Computed values

## KVMo2Se6 in P-62m
HSE06 hybrid DFT results
calculated smallest direct band-gap energy E_g,dir: 1.42 eV

## tellurium trioxide in R-3c
HSE06 hybrid DFT results
calculated smallest direct band-gap energy E_g,dir: 2.95 eV